Simulation summary

| Crystal | Symmetry | Case | Theory | Remark | γ_surf [J m⁻²] |
|---|---|---|---|---|---|
| W3Ge2Si4 | C2/m | (100) surface, d_slab = 11.8 Å | MACE-MPA-0 (machine-learned potential) | - | 1.9 |
| wurtzite AlN | P63mc | (10-10) surface, 10.8 Å film | DFT-PBE | - | 2.2 |
| IrCoAl2 | Fm-3m | (110) surface, 16.5 Å film | DFT (LDA) | doubtful: it includes the strain energy of another functional's geometry | 2.3 |
| cubic SnO2 | Pa-3 | (001) surface, d_slab = 7.8 Å | DFT-PBE | - | 1.4 |
| CdGa4As4S | R3m | (11-20) surface, d_slab = 4.0 Å | DFT (LDA) | doubtful: it includes the strain energy of another functional's geometry | 0.6 |
| B-Ta2O5 | C2/c | (001) surface, 8.1 Å film | DFT-r2SCAN | - | 1.7 |
| rock-salt TiN | Fm-3m | (110) surface, 6.0 Å film | DFT-PBEsol | doubtful: it includes the strain energy of another functional's geometry | 3.0 |
| Fe2P-type Pd2Si | - | (10-10) surface, d_slab = 5.6 Å | DFT-PBE | doubtful: it includes the strain energy of another functional's geometry | 1.5 |
| FeNi2Zn | Pmmm | (110) surface, d_slab = 8.1 Å | DFT-PBEsol | - | 2.0 |
| NaCl-type LaS | - | (001) surface, d_slab = 5.8 Å | PET-MAD-S 1.6 (machine-learned potential) | - | 0.7 |
| CoPdNi2 | C2/m | (010) surface, d_slab = 6.5 Å | DFT-PBE | - | 1.9 |
| TiGe | P6_3/mmc | (0001) surface, d_slab = 10.1 Å | DFT-r2SCAN | doubtful: it includes the strain energy of another functional's geometry | 1.3 |
| BaFe2S4 | I4/m | (100) surface, d_slab = 7.3 Å | PET-OMat-S (machine-learned potential) | - | 0.2 |
| L12 PtNi3 | Pm-3m | (111) surface, d_slab = 10.6 Å | PW91 | doubtful: it includes the strain energy of another functional's geometry | 2.1 |
| NiAl | R-3m | (10-10) surface, d_slab = 7.0 Å | DFT-PBE | doubtful: it includes the strain energy of another functional's geometry | 1.6 |
| TiVWN3 | Amm2 | (010) surface, d_slab = 8.5 Å | PET-MAD-S 1.6 (machine-learned potential) | - | 3.1 |